DFT results

According to r2SCAN meta-GGA, Ba$_{4}$InSbO$_{8}$ (Cmmm, no. 65) has a formation energy from the elements of -2.56 eV atom⁻¹.
According to r2SCAN meta-GGA, KHf$_{3}$Te$_{6}$ (C2/m, no. 12) has a formation energy from the elements of -1.07 eV atom⁻¹.
According to r2SCAN meta-GGA, Tl$_{5}$As (C2/m, no. 12) has a formation energy from the elements of 0.01 eV atom⁻¹.
According to r2SCAN meta-GGA, Mg$_{2}$GaPN$_{4}$ (Pc, no. 7) has a formation energy from the elements of -1.01 eV atom⁻¹.
According to r2SCAN meta-GGA, Y4RuIn3 (P4/mmm) has a formation energy from the elements of -0.58 eV atom⁻¹.
According to HSE06+D3, PbTiO$_{3}$ (R$\bar{3}$, no. 148) has a formation energy from the elements of -2.36 eV atom⁻¹. In experiments on PbTiO3 (macedonite, P4mm), the formation enthalpy is -1198.7 kJ/mol (298.15 K).
At the r2SCAN meta-GGA level, tetragonal double perovskite Sr2CdWO6 (#87) shows a formation energy from the elements of -2.62 eV atom⁻¹.
At the r2SCAN+rVV10 level, ScTi$_{3}$As$_{2}$ (I4mm, no. 107) shows a formation energy from the elements of -1.04 eV atom⁻¹.